Calculated properties

| compound | space group | system | theory | remark | result |
|---|---|---|---|---|---|
| CrFe₂I₆ | #12 | - | r2SCAN+rVV10 | - | lowest optical phonon at the zone centre (negative if imaginary) 29.48 cm⁻¹ |
| wolframite InTaO4 | P2/c | -1% uniaxial strain along [010] | r²SCAN | - | longest distance from Ta to its first shell of neighbours 2.125 Å; mean transverse strain 0.319 % |
| Pt₂Cu | #194 | - | TPSS | - | density of states within about 0.2 eV of the Fermi level 0.915 states/eV per atom |
| Hf₃PtSe₆Te₂ | #10 | - | vdW-DF-C09 | - | volume 25.1 Å³/atom |
| CaIn₂As₂ | #166 | - | GGA-PBEsol | - | shear modulus (Hill average) 30.37 GPa; Young's modulus (Hill average) 76.05 GPa; elastic constant C11 98.66 GPa; elastic constant C12 25.03 GPa; elastic constant C13 30.81 GPa; elastic constant C33 89.79 GPa |
| TiTa₅C₆ | #164 | - | r²SCAN | - | density of states within about 0.4 eV of the Fermi level 0.296 states/eV per atom |
| NaGeSb | #186 | under biaxial strain of +2% in the (0001) plane | r²SCAN | - | lattice constant a 4.128 Å; lattice constant c 11.60 Å; density 4.217 g/cm³; mean distance to the nearest neighbour 2.882 Å; shortest distance from Ge to its first shell of neighbours 2.734 Å; longest distance from Ge to its first shell of neighbours 2.734 Å |
| Sr₂LaNbO₆ | #12 | - | AM05 | doubtful | mean electron mass 0.86 m_e |